{"compound": "Cs2CeNdS4", "space_group": "P-3m1, trigonal", "method": "r2SCAN+rVV10", "Ce local moment (Nd 4f moments not included) [μB]": 0.99}
{"compound": "Rb3CeNd2Se6", "space_group": "C2/m, monoclinic", "method": "r2SCAN+rVV10", "Ce local moment (Nd 4f moments not included) [μB]": 1.01}